Computed values

| Formula | Space group | Case | Functional | Average electron effective mass [mₑ] |
|---|---|---|---|---|
| ordered Li3P0.5As0.5 | P-6m2 | +4.5% biaxial (10-10) strain at constant perpendicular cell length | AM05 | 0.30 |
| HfS2 | P-3m1 | on the lattice of HfSe2 | LDA | 0.65 |